{"formula": "manganese(III) phosphate (MnPO4)", "sg": "C2/c", "case": "at 300 K", "xc": "r²SCAN+U", "median speed of the phonons responsible for heat conduction along the easiest heat-flow direction [km s⁻¹]": 3.5, "median phonon scattering time for heat-carrying modes in the direction of best heat conduction [ps]": 7.9}
{"formula": "BaNiO2", "sg": "Cmcm", "case": "at 600 K", "xc": "r²SCAN+U", "median speed of the phonons responsible for heat conduction along the easiest heat-flow direction [km s⁻¹]": 3.6, "median phonon scattering time for heat-carrying modes in the direction of best heat conduction [ps]": 1.0}
{"formula": "TiNaCsO3", "sg": "Cmcm", "case": "at 300 K", "xc": "DFT-r2SCAN", "median speed of the phonons responsible for heat conduction along the easiest heat-flow direction [km s⁻¹]": 3.6, "median phonon scattering time for heat-carrying modes in the direction of best heat conduction [ps]": 2.2}
{"formula": "hexagonal GST", "case": "at 300 K", "xc": "r²SCAN+rVV10", "median speed of the phonons responsible for heat conduction along the hardest heat-flow direction [km s⁻¹]": 0.89, "median phonon scattering time for heat-carrying modes in the direction of poorest heat conduction [ps]": 11}
{"formula": "gallium phosphite (Ga2(HPO3)3)", "sg": "P63/m", "case": "at 300 K", "xc": "DFT-r2SCAN", "median speed of the phonons responsible for heat conduction along the easiest heat-flow direction [km s⁻¹]": 2.8, "median phonon scattering time for heat-carrying modes in the direction of best heat conduction [ps]": 8.8}
{"formula": "CrSiTe3", "sg": "R-3", "case": "at 600 K", "xc": "r²SCAN+rVV10", "median speed of the phonons responsible for heat conduction along the hardest heat-flow direction [km s⁻¹]": 1.0, "median phonon scattering time for heat-carrying modes in the direction of poorest heat conduction [ps]": 30}
{"formula": "GaGeS", "sg": "R-3m", "case": "at 600 K", "xc": "r²SCAN+rVV10", "median speed of the phonons responsible for heat conduction along the hardest heat-flow direction [km s⁻¹]": 1.7, "median phonon scattering time for heat-carrying modes in the direction of poorest heat conduction [ps]": 68}
{"formula": "ScNaCs2P2", "sg": "Ibam", "case": "at 600 K", "xc": "r²SCAN+rVV10", "median speed of the phonons responsible for heat conduction along the hardest heat-flow direction [km s⁻¹]": 1.3, "median phonon scattering time for heat-carrying modes in the direction of poorest heat conduction [ps]": 7.2}
{"formula": "WTe2", "sg": "R3m", "case": "at 300 K", "xc": "r²SCAN+rVV10", "median speed of the phonons responsible for heat conduction along the easiest heat-flow direction [km s⁻¹]": 1.8, "median phonon scattering time for heat-carrying modes in the direction of best heat conduction [ps]": 45}
{"formula": "aluminum monoselenide (AlSe)", "sg": "P63/mmc", "case": "at 300 K", "xc": "r²SCAN+rVV10", "median speed of the phonons responsible for heat conduction along the hardest heat-flow direction [km s⁻¹]": 1.3, "median phonon scattering time for heat-carrying modes in the direction of poorest heat conduction [ps]": 44}
{"formula": "MoCr3Se8", "sg": "Pm", "case": "at 600 K", "xc": "r²SCAN+rVV10", "median speed of the phonons responsible for heat conduction along the easiest heat-flow direction [km s⁻¹]": 2.3, "median phonon scattering time for heat-carrying modes in the direction of best heat conduction [ps]": 12}
{"formula": "TaOI2", "sg": "C2/m", "case": "at 300 K", "xc": "r²SCAN+rVV10", "median speed of the phonons responsible for heat conduction along the hardest heat-flow direction [km s⁻¹]": 1.0, "median phonon scattering time for heat-carrying modes in the direction of poorest heat conduction [ps]": 73}
{"formula": "In2Ra3O5Cl2", "sg": "I4/mmm", "case": "at 300 K", "xc": "DFT-r2SCAN", "median speed of the phonons responsible for heat conduction along the hardest heat-flow direction [km s⁻¹]": 1.4, "median phonon scattering time for heat-carrying modes in the direction of poorest heat conduction [ps]": 42}
{"formula": "ZnNdSbO", "sg": "P4/nmm", "case": "at 300 K", "xc": "DFT-r2SCAN", "median speed of the phonons responsible for heat conduction along the hardest heat-flow direction [km s⁻¹]": 1.7, "median phonon scattering time for heat-carrying modes in the direction of poorest heat conduction [ps]": 32}
{"formula": "beta-hafnium nitride bromide", "case": "at 300 K", "xc": "r²SCAN+rVV10", "median speed of the phonons responsible for heat conduction along the hardest heat-flow direction [km s⁻¹]": 1.4, "median phonon scattering time for heat-carrying modes in the direction of poorest heat conduction [ps]": 100}
{"formula": "BaAu2SnS4", "sg": "I222", "case": "at 600 K", "xc": "r²SCAN+rVV10", "median speed of the phonons responsible for heat conduction along the hardest heat-flow direction [km s⁻¹]": 0.96, "median phonon scattering time for heat-carrying modes in the direction of poorest heat conduction [ps]": 5.3}